DFT results

Q: What does HSE03 give for Hf3Sb (100) [I-4, #82] (11.1-Å-thick slab)?
A: The calculated band gap is 0.00 eV.